DFT results

GGA-PBEsol run on Y8Au4MgInGa2 [P2/m] finished: average distance from In to its 14 nearest neighbors = 3.328 Å, average distance from Mg to its 14 nearest neighbors = 3.261 Å
r²SCAN run on Fe13InGa2 [Amm2] finished: average distance from In to its 14 nearest neighbors = 2.747 Å